{"compound": "coherent Pt/MgO(100) film-substrate system, with Pt strained to the bare substrate", "system": "θ = 3 ML", "method": "r²SCAN+rVV10", "work function [eV]": 5.71, "shortest distance from the first layer to substrate O [Å]": 2.34, "Bader charge per atom of the first layer [e]": -0.21, "magnitude of the top layer's Hirshfeld spin moment per atom [μB]": 0.55, "top layer's d-band centre relative to the Fermi level [eV]": -2.14}
{"compound": "OH adsorbed on Si-terminated tetragonal WSi2(112)", "system": "A = 1.24 nm²", "method": "rev-vdW-DF2", "work function (0.8 per nm²) [eV]": 4.58, "mean Bader charge per adsorbate (0.8 per nm²) [e]": -0.81, "work function (2.4 per nm²) [eV]": 4.55, "mean Bader charge per adsorbate (2.4 per nm²) [e]": -0.81, "work function (4.8 per nm²) [eV]": 4.58, "mean Bader charge per adsorbate (4.8 per nm²) [e]": -0.81}
{"compound": "NH(ads) on Pt(111)", "system": "A = 1.29 nm²", "method": "rev-vdW-DF2", "work function (0.8 per nm²) [eV]": 5.62, "mean Bader charge per adsorbate (0.8 per nm²) [e]": -0.41, "work function (2.3 per nm²) [eV]": 4.95, "mean Bader charge per adsorbate (2.3 per nm²) [e]": -0.42, "work function (4.7 per nm²) [eV]": 4.06, "mean Bader charge per adsorbate (4.7 per nm²) [e]": -0.45}
{"compound": "RuAl (ruthenium monoaluminide)", "space_group": "Pm-3m", "system": "free-standing (110) nanofilm (thickness 2.32 nm), thickness of 11 atomic planes", "method": "RPBE on rescaled r²SCAN geometries", "remark": "this method missed its lab check on elements' work functions", "work function [eV]": 4.60}
{"compound": "intermetallic IrAl", "space_group": "Pm-3m", "system": "free-standing (111) nanofilm (thickness 0.78 nm), 9 atomic planes, top and bottom surfaces terminated by aluminum", "method": "RPBE on rescaled r²SCAN geometries", "remark": "this method missed its lab check on elements' work functions", "work function [eV]": 4.55}
{"compound": "pseudomorphic Ru on Ir(110)", "system": "2 monolayers", "method": "r²SCAN+rVV10", "work function [eV]": 4.49, "shortest distance from the first layer to substrate Ir [Å]": 2.74, "Bader charge per atom of the first layer [e]": 0.15, "magnitude of the top layer's Hirshfeld spin moment per atom [μB]": 0.16, "top layer's d-band centre relative to the Fermi level [eV]": -1.52}
{"compound": "an adlayer of SiCl on Ni(111)", "system": "0.85 nm² cell", "method": "rev-vdW-DF2", "work function (5.9 per nm²) [eV]": 5.09, "mean Bader charge per adsorbate (5.9 per nm²) [e]": 0.49, "work function (7.1 per nm²) [eV]": 5.12, "mean Bader charge per adsorbate (7.1 per nm²) [e]": 0.53, "work function (8.3 per nm²) [eV]": 5.03, "mean Bader charge per adsorbate (8.3 per nm²) [e]": 0.53}
{"compound": "NiSi (nickel monosilicide)", "space_group": "Pnma", "system": "free-standing (001) nanofilm (thickness 1.67 nm), 24 atomic layers thick, Si surface and Ni subsurface layers on each side, 0.59 Å apart before relaxation", "method": "RPBE on rescaled r²SCAN geometries", "remark": "this method missed its lab check on elements' work functions", "work function [eV]": 4.42}
{"compound": "CH3O(ads) on Mo(321)", "system": "A = 1.11 nm²", "method": "rev-vdW-DF2", "remark": "the surface itself rearranges; a forced packing, past saturation", "work function (16.2 per nm²) [eV]": 3.15, "mean Bader charge per adsorbate (16.2 per nm²) [e]": -0.60}
{"compound": "an adlayer of NO on Si-terminated C54-TiSi2(111)", "system": "1.36 nm² cell", "method": "rev-vdW-DF2", "remark": "the surface itself rearranges; the program warned about an electronic state", "work function (13.2 per nm²) [eV]": 5.94, "mean Bader charge per adsorbate (13.2 per nm²) [e]": -1.43}
{"compound": "clean copper (111) surface", "system": "inhibitor layer of diethyl sulfide (bound by Et2S → C4H9S* + ½ H2), supercell area 1.48 nm², surface density 0.7 molecules per nm²", "method": "r²SCAN+rVV10", "work function [eV]": 4.10}
{"compound": "pseudomorphic Ni on monolayer h-BN", "system": "θ = 2 ML", "method": "r²SCAN+rVV10", "work function [eV]": 5.38, "shortest distance from the first layer to substrate N [Å]": 2.12, "Bader charge per atom of the first layer [e]": 0.06, "magnitude of the top layer's Hirshfeld spin moment per atom [μB]": 0.73, "top layer's d-band centre relative to the Fermi level [eV]": -1.77}
{"compound": "O/Ru(10-10) with 6.5 O atoms nm⁻² adsorbed on the originally clean surface", "system": "cell area 0.92 nm²", "method": "rev-vdW-DF2//r²SCAN+rVV10", "remark": "r2SCAN+rVV10 missed its lab check on level shifts; r2SCAN+rVV10's magnetism here may be an artefact", "work function [eV]": 5.81, "change in work function from the unmodified surface [eV]": 0.80}
{"compound": "one Nb atom adsorbed on freestanding graphene with an SW defect", "system": "as-landed position, N_sheet = 72 with PBC", "method": "r²SCAN+rVV10", "work function (on the atom's side) [eV]": 4.15}
{"compound": "(CH3)3CN adlayer on the Si-terminated Mo3Si (110) facet", "system": "A = 1.35 nm²", "method": "rev-vdW-DF2", "remark": "the surface itself rearranges; a forced packing, past saturation", "work function (4.4 per nm²) [eV]": 3.26, "mean Bader charge per adsorbate (4.4 per nm²) [e]": -1.12, "work function (5.2 per nm²) [eV]": 3.25, "mean Bader charge per adsorbate (5.2 per nm²) [e]": -1.06}
{"compound": "Ta (elemental tantalum)", "space_group": "Im-3m", "system": "free-standing (100) nanofilm (thickness 1.82 nm), thickness of 11 atomic planes", "method": "PBEsol on rescaled r²SCAN geometries", "remark": "this method missed its lab check on elements' work functions", "work function [eV]": 3.90}
{"compound": "single Cu adatom on a free-standing pristine 1T-TiS2 monolayer", "system": "as-landed position, N_sheet = 48 with PBC", "method": "r²SCAN+rVV10", "work function (on the atom's side) [eV]": 5.51}
{"compound": "PtSi (platinum monosilicide)", "space_group": "Pnma", "system": "free-standing (010) nanofilm (thickness 0.54 nm), thickness of 3 atomic planes", "method": "PBEsol on rescaled r²SCAN geometries", "remark": "this method missed its lab check on elements' work functions", "work function [eV]": 4.89}
{"compound": "NbP", "space_group": "I41md", "system": "free-standing 1.17 nm thick (100) film, 7 atomic layers", "method": "PBEsol on rescaled r²SCAN geometries", "remark": "this method missed its lab check on elements' work functions", "work function [eV]": 4.63}
{"compound": "TaP", "space_group": "I41md", "system": "free-standing 0.65 nm thick (112) film, 6 atomic layers, unlike faces with the top one Ta-terminated", "method": "RPBE on rescaled r²SCAN geometries", "remark": "this method missed its lab check on elements' work functions", "work function (mean of the top and bottom faces) [eV]": 4.10}
{"compound": "Ag (metallic silver)", "space_group": "Fm-3m", "system": "free-standing (111) nanofilm (thickness 1.19 nm), thickness of 5 atomic planes", "method": "RPBE on rescaled r²SCAN geometries", "remark": "this method missed its lab check on elements' work functions", "work function [eV]": 4.28}
{"compound": "Al3Sc", "space_group": "Pm-3m", "system": "free-standing 0.71 nm thick (111) film, 3 atomic layers, with 3.5 F atoms/nm² adsorbed in an ordered layer on the top face", "method": "PBEsol on rescaled r²SCAN geometries", "remark": "this method missed its lab check on elements' work functions", "work function (mean of the top and bottom faces) [eV]": 4.29}
{"compound": "Co (cobalt metal)", "space_group": "Fm-3m", "system": "free-standing (100) nanofilm (thickness 1.73 nm), thickness of 10 atomic planes", "method": "RPBE on rescaled PBEsol geometries", "remark": "this method missed its lab check on elements' work functions", "work function [eV]": 4.37}
{"compound": "Fe on Rh(110) in pseudomorphic registry", "system": "θ = 2 ML", "method": "r²SCAN+rVV10", "remark": "the slab's magnetism may be an artefact", "work function [eV]": 3.90, "shortest distance from the first layer to substrate Rh [Å]": 2.65, "Bader charge per atom of the first layer [e]": 0.28, "magnitude of the top layer's Hirshfeld spin moment per atom [μB]": 3.29, "top layer's d-band centre relative to the Fermi level [eV]": -1.58}
{"compound": "free-standing graphene with a divacancy rebuilt as three pentagons and three heptagons", "system": "in a periodic sheet of 70 atoms", "method": "r²SCAN+rVV10", "work function [eV]": 4.74}
{"compound": "CoAl", "space_group": "Pm-3m", "system": "free-standing 1.26 nm diameter [111] nanowire, 54 atoms per repeat, as Al27Co27", "method": "DFT-PBEsol", "remark": "this method missed its lab check on elements' work functions", "work function [eV]": 4.75}
{"compound": "Al (aluminium)", "space_group": "Fm-3m", "system": "free-standing (111) nanofilm (thickness 1.15 nm), 5 atomic planes, ordered array of 7.3 F adatoms per nm² on the upper surface", "method": "PBEsol on rescaled r²SCAN geometries", "remark": "this method missed its lab check on elements' work functions", "work function (mean of the top and bottom faces) [eV]": 4.34}
{"compound": "adsorbed layer of Co atoms on Si-terminated CoSi2(111)", "system": "A = 1.12 nm²", "method": "rev-vdW-DF2", "remark": "lies above a mixture of thinner and denser layers in rev-vdW-DF2", "work function (10.8 per nm²) [eV]": 4.50, "mean Bader charge per adsorbate (10.8 per nm²) [e]": -0.33}
{"compound": "CHC(ads) on RhAl(110), mixed Al–Rh termination", "system": "A = 1.01 nm²", "method": "rev-vdW-DF2", "work function (8.9 per nm²) [eV]": 3.80, "mean Bader charge per adsorbate (8.9 per nm²) [e]": -0.72, "work function (11.9 per nm²) [eV]": 2.75, "mean Bader charge per adsorbate (11.9 per nm²) [e]": -0.75}
{"compound": "Rh on Mo(110) in pseudomorphic registry", "system": "overlayer coverage Θ = 1 monolayer", "method": "r²SCAN+rVV10", "work function [eV]": 4.41, "shortest distance from the first layer to substrate Mo [Å]": 2.59, "Bader charge per atom of the first layer [e]": -0.40, "magnitude of the top layer's Hirshfeld spin moment per atom [μB]": 0.00, "top layer's d-band centre relative to the Fermi level [eV]": -1.86}
{"compound": "one Rh atom on free-standing graphene with a divacancy whose 4 rim atoms are each terminated by one H", "system": "as-landed position, N_sheet = 74 with PBC", "method": "r²SCAN+rVV10", "work function (on the atom's side) [eV]": 3.94}
{"compound": "Nb (columbium)", "space_group": "Im-3m", "system": "freestanding nanowire (growth direction [100], diameter 1.52 nm), periodic cell containing 33 atoms", "method": "RPBE on rescaled r²SCAN geometries", "remark": "this method missed its lab check on elements' work functions", "work function [eV]": 3.72}